We ran LDA (VWN) on Ag7Ir [Fm-3m] (P = 3 GPa) and found that its density of electronic states g(E) within roughly 0.2 eV on either side of the Fermi level is 0.417 states/eV per atom.